First-principles data

r2SCAN+D3(BJ) gives KLuSe2 [P-3m1, No. 164] a static relative permittivity of 11.
r²SCAN gives YCd2PO6 [R-3] a static relative permittivity of 28.
r²SCAN gives K2TeCl4I2 [I4/m, No. 87] a static relative permittivity of 8.
PBEsol predicts that Al7PAs5Sb [R3m] (remark: doubtful) has a static relative permittivity of 12.
PBEsol predicts that Ba2CaS3 [Immm, No. 71] (with the lattice vectors of Ba2SrS3) has a static relative permittivity of 30.
r²SCAN gives TiSi4C5 [P3m1, No. 156] a static relative permittivity of 13.
PBEsol gives ordered Mg1.5Zn0.5GeO4 [P-3m1, No. 164] a static relative permittivity of 11.
PBEsol gives GaRhF6 [R-3, No. 148] (with the lattice vectors of InRhF6) (remark: doubtful) a static relative permittivity of 7.